DFT results

DFT-PBE gives orthorhombic Zn3Cd2MgO6 (C222, no. 21) (-0.5% biaxial strain in the (010) plane) a volume of 14 Å³ per atom.